Simulation summary

Task: estimate the DFT-r2SCAN result for the (1 1 1) face of Ru₂NbIn in Fm3̄m (top layer In, then Ru).
Answer: work function 4.69 eV